hexagonal SbVTe4 [P6_3/mmc] by vdW-DF-C09 -> DOS within ~0.4 eV of EF 0.683 states/eV per atom, electron spin polarization in an energy window around EF 41.96 %, largest atomic spin magnetic moment 1.484 μB
monoclinic W2Ta2SeTe7 [Pm] by rev-vdW-DF2 -> DOS within ~0.4 eV of EF 0.483 states/eV per atom
hexagonal MoTaS3Se [P-6m2], on the lattice of MoReS3Se by PBE+D3(BJ) (remark: doubtful: the average over energy may be far from the value at the Fermi level itself, and can even change the other way) -> DOS within ~0.4 eV of EF 0.401 states/eV per atom
monoclinic Zr2SnMoS8 [P2/m] by DFT (LDA) -> DOS within ~0.4 eV of EF 0.292 states/eV per atom
trigonal Hf3Ta2Se8Te2 [P3m1], at 0.5 GPa by PBE+D3(BJ) -> DOS within ~0.4 eV of EF 0.383 states/eV per atom
TaNb3O8 [C2/m], +1% uniaxial strain along [100] by DFT-PBE -> DOS within ~0.4 eV of EF 0.464 states/eV per atom, strain-induced change in total energy 0.536 meV/atom, uniaxial tensile stress (negative in compression) 1.598 GPa
monoclinic W4SeTe7 [Pm] by r2SCAN+D3(BJ) -> DOS within ~0.4 eV of EF 0.218 states/eV per atom
orthorhombic Y2Ni8GaAl [Cmmm] by DFT-PBE -> DOS within ~0.4 eV of EF 0.658 states/eV per atom
TiMo3Se3Te5 [P3m1], +3% biaxial strain in the (0001) plane by DFT (LDA) -> DOS within ~0.4 eV of EF 0.268 states/eV per atom
B2 NiMn by DFT-PBEsol -> DOS within ~0.4 eV of EF 0.887 states/eV per atom, largest atomic spin magnetic moment 3.235 μB
FeNbAs2Cl2 [P-6m2], spins ferromagnetic by DFT-r2SCAN -> DOS within ~0.4 eV of EF 0.517 states/eV per atom, electron spin polarization in an energy window around EF -17.53 %, largest atomic spin magnetic moment 2.194 μB
trigonal GaAl5N5As [P3m1] by TPSS -> DOS within ~0.4 eV of EF 0.091 states/eV per atom